Mn3Pd4Pt (Cmmm) by r2SCAN -> absolute value of the spin moment μ_S at the Mn site (SOC included) 4.13 μB, total spin magnetization with SOC 4.10 μB per formula unit
RaFe2P2 (I4/mmm) by r2SCAN -> absolute value of the spin moment μ_S at the Fe site (SOC included) 2.62 μB